Simulation summary

orthorhombic Al4As5Ga(100) [Imm2, no. 44], film thickness 6.1 Å | HSE06@PBE | theoretical VBM–CBM gap: 0.92 eV